We ran r2SCAN-L on Sb2S3 in R-3c and found that its formation energy is -0.23 eV atom⁻¹. In the lab, Sb2S3 (amorphous, orange) shows a formation enthalpy of -36 kcal/mol (298 K).